Calculated properties

When monoclinic Cs2ZnSnTe4 [C2/c, monoclinic] (temperature: 300) is calculated with r2SCAN+rVV10, the lattice thermal conductivity along the c axis at 300 K (BTE, r2SCAN) is 0.19 W/(m K).
We ran r2SCAN on La3CI6 [P-1] (temperature: 300) and found that its lattice thermal conductivity along the c axis at 300 K (BTE, r2SCAN) is 0.33 W/(m K).
We ran r2SCAN on ZnGa2GeN4 [Pmn21] (temperature: 300) and found that its lattice thermal conductivity along the c axis at 300 K (BTE, r2SCAN) is 93.61 W/(m K) and its relative increase in r²SCAN κ_lat at T = 300 K on removing phonon-isotope scattering is 9.2 %.
We ran r2SCAN on trigonal PbBe15O16 [P3, trigonal] (temperature: 300) and found that its lattice thermal conductivity along the c axis at 300 K (BTE, r2SCAN) is 5.17 W/(m K).
When monoclinic Cs3InAs2 [P21/c, monoclinic] (temperature: 300) is calculated with r2SCAN+rVV10, the lattice thermal conductivity along the c axis at 300 K (BTE, r2SCAN) is 0.23 W/(m K).
When orthorhombic LiAl2PN4 [Pmn21, orthorhombic] (temperature: 300) is calculated with r2SCAN, the lattice thermal conductivity along the c axis at 300 K (BTE, r2SCAN) is 79.84 W/(m K).
We ran r2SCAN on cubic AcHO [F-43m, cubic] (temperature: 300) and found that its lattice thermal conductivity along the c axis at 300 K (BTE, r2SCAN) is 22.64 W/(m K).
We ran r2SCAN on monoclinic Zn15In2P12 [C2/c, monoclinic] (temperature: 300) and found that its lattice thermal conductivity along the c axis at 300 K (BTE, r2SCAN) is 0.50 W/(m K).